Computed values

PBEsol predicts that a (100)-oriented surface of Mg2LaPd2 intermetallic (space group I4/mmm, #139) (6.2 Å slab) has a WF of 3.6 eV.